{"formula": "Cu substituting for Ni at the (101) twin boundary in MnP-type NiSi", "case": "one solute atom per 1.01 nm²", "xc": "DFT-PBEsol", "remark": "not checked against measurements; the fracture surfaces are metastable", "Rice-Wang embrittlement energy per solute atom, signed negative for embrittlers and positive for cohesion enhancers, solute at its lowest-energy site on either fracture surface [eV]": -0.50}
{"formula": "Cl substituting for Al at the Σ5 (210)[001] symmetric tilt grain boundary in L12 Al3Sc", "case": "one solute atom per 1.12 nm²", "xc": "DFT (r2SCAN)", "remark": "not checked against measurements", "Δ(2γ_int) per solute atom in the Rice-Wang model, solute in the as-cleaved position (negative = embrittling) [eV]": -1.95, "change in ideal work of separation per area, solute remaining where cleavage leaves it [J/m^2]": -0.28, "E(solute at its as-cleaved free-surface site) − E(solute substituted in bulk Al₃Sc) [eV]": -3.47}
{"formula": "Sn at the [1̄11] Σ13 (431) symmetric tilt grain boundary in bcc Mo", "case": "1 solute atom per 1.01 nm²", "xc": "DFT-PBEsol", "remark": "only its sign in r2SCAN was checked against measurements", "Δ(2γ_int) per solute atom in the Rice-Wang model, solute in the as-cleaved position (negative = embrittling) [eV]": -1.60}
{"formula": "Cr solute at the (101̄2)[12̄10] symmetrical tilt grain boundary in hcp Ru", "case": "1 solute atom per 0.69 nm²", "xc": "RPBE", "remark": "only its sign in r2SCAN was checked against measurements", "Δ(2γ_int) per solute atom in the Rice-Wang model, solute in the as-cleaved position (negative = embrittling) [eV]": 0.41}
{"formula": "Mg-doped Σ3 (112)[11̄0] symmetric tilt grain boundary of fcc Rh", "case": "1 solute atom per 0.71 nm²", "xc": "DFT (r2SCAN)", "remark": "only its sign was checked against measurements", "Δ(2γ_int) per solute atom in the Rice-Wang model, solute in the as-cleaved position (negative = embrittling) [eV]": -0.23, "change in ideal work of separation per area, solute remaining where cleavage leaves it [J/m^2]": -0.05}
{"formula": "manganese impurity at the CSL Σ5 (310)[001] symmetric tilt boundary in fcc copper", "case": "1 solute atom per 0.81 nm²", "xc": "RPBE", "remark": "only its sign in r2SCAN was checked against measurements", "Δ(2γ_int) per solute atom in the Rice-Wang model, solute in the as-cleaved position (negative = embrittling) [eV]": 0.47}
{"formula": "Cu substituting for Si at the coincidence interface of tetragonal MoSi2(110) with Ti-terminated TiN(111)", "case": "one solute atom per 0.71 nm², matched at 4:9 surface cells, rotated by 0.1°, TiN strained by 0.9% and 0.6%", "xc": "DFT (r2SCAN)", "remark": "this method missed its lab check; an idealized interface, with no sites tried inside the TiN; the conductor would break within itself first", "Rice-Wang change in work of separation per solute atom, solute on the MoSi₂ fracture surface (negative if embrittling) [eV]": -0.58, "solute effect on work of separation, ΔW_sep per unit area, solute on the MoSi₂ cleavage surface [J/m^2]": -0.13}
{"formula": "Cu at the Ru(0001)/N-terminated WC-type TaN(0001) coincidence interface", "case": "one solute per 1.01 nm² of interface, lattice-matched at 16:13 surface cells with a 13.9° twist, mismatch strain of 2.2% and 2.2% taken up by TaN", "xc": "DFT (r2SCAN)", "remark": "this method missed its lab check; an idealized interface, with no sites tried inside the TaN; the fracture surfaces are metastable", "Rice-Wang change in work of separation per solute atom, solute on the TaN fracture surface (negative if embrittling) [eV]": 0.46, "solute effect on work of separation, ΔW_sep per unit area, solute on the TaN cleavage surface [J/m^2]": 0.07}
{"formula": "interstitial C at the coincidence interface of Pnma NiSi(010) with two sheets of graphene", "case": "one solute in every 1.13 nm², 4:21 surface cells coincident, 12.6° twist, graphene lattice strained by 2.4% and 1%", "xc": "r2SCAN+rVV10", "remark": "the same calculation in r2SCAN missed its lab check; an idealized interface, with no sites tried inside the graphene", "Rice-Wang change in work of separation per solute atom, solute on the NiSi fracture surface (negative if embrittling) [eV]": -0.02, "solute effect on work of separation, ΔW_sep per unit area, solute on the NiSi cleavage surface [J/m^2]": 0.00}
{"formula": "Co substituting for Al at the Σ3 (112)[1-10] symmetric tilt grain boundary in CsCl-type NiAl", "case": "one solute atom per 0.80 nm²", "xc": "RPBE", "remark": "not checked against measurements", "Rice-Wang embrittlement energy per solute atom, signed negative for embrittlers and positive for cohesion enhancers, solute at its lowest-energy site on either fracture surface [eV]": 0.29}
{"formula": "O at the (10-12)[1-210] symmetric tilt grain boundary in hcp Ti", "case": "one solute atom per 0.81 nm²", "xc": "DFT (r2SCAN)", "remark": "only its sign was checked against measurements; the host has moments that may be an artifact", "Rice-Wang embrittlement energy per solute atom, signed negative for embrittlers and positive for cohesion enhancers, solute at its lowest-energy site on either fracture surface [eV]": 0.04, "work of separation with solute minus that without, per area (solute at the most stable site of either fracture surface) [J/m^2]": 0.01}
{"formula": "C at the coincidence-site-lattice interface Ir(111)/bcc Ta(110)", "case": "Γ = 1/0.77 atoms/nm², 6:5 interface supercell, twisted by 19.5°, Ta lattice strained 0.8% and -1.3%", "xc": "DFT (r2SCAN)", "remark": "this method missed its lab check; an idealized interface, with no sites tried inside the Ta; the conductor would break within itself first", "Rice-Wang ΔW_sep per solute, solute retained on the cleaved Ta surface (< 0 embrittling) [eV]": -1.34, "areal change in interface separation energy caused by the solute, solute left on the Ta surface [J/m^2]": -0.28}
{"formula": "H at the Σ5 (001) twist grain boundary in fcc Ir", "case": "1 solute atom per 0.74 nm²", "xc": "RPBE", "remark": "only its sign in r2SCAN was checked against measurements", "Rice-Wang embrittlement energy per solute atom, signed negative for embrittlers and positive for cohesion enhancers, solute at its lowest-energy site on either fracture surface [eV]": -1.00}
{"formula": "interstitial B at the metastable form of the coincidence interface of Al-terminated θ-CuAl2(001) with Ta-terminated WC-type TaN(0001)", "case": "one solute per 1.08 nm² of interface, lattice-matched at 3:15 surface cells with a 15° twist, mismatch strain of 0.1% and -3.7% taken up by TaN", "xc": "DFT-PBEsol", "remark": "the same calculation in r2SCAN missed its lab check; an idealized interface, with no sites tried inside the TaN; the clean interface may be only metastable; the fracture surfaces are metastable; the conductor would break within itself first", "Rice-Wang change in work of separation per solute atom, solute on the CuAl₂ fracture surface (negative if embrittling) [eV]": 0.65}
{"formula": "potassium at the Σ9 (221)[11̄0] symmetric tilt grain boundary in fcc gold", "case": "1 solute atom per 0.77 nm²", "xc": "DFT-PBEsol", "remark": "only its sign in r2SCAN was checked against measurements", "Δ(2γ_int) per solute atom in the Rice-Wang model, solute in the as-cleaved position (negative = embrittling) [eV]": -1.43}
{"formula": "Ni-site Cu at the Σ11 symmetric tilt grain boundary with (113) boundary plane and [11̄0] tilt axis in fluorite NiSi₂", "case": "1 solute atom per 0.72 nm²", "xc": "DFT (r2SCAN)", "remark": "not checked against measurements", "Rice-Wang embrittlement energy per solute atom, signed negative for embrittlers and positive for cohesion enhancers, solute at its lowest-energy site on either fracture surface [eV]": -0.72, "work of separation with solute minus that without, per area (solute at the most stable site of either fracture surface) [J/m^2]": -0.16, "fracture-surface segregation energy, lowest over the sites of both surfaces, relative to substitutional solute in bulk NiSi₂ (negative = attractive) [eV]": -1.26}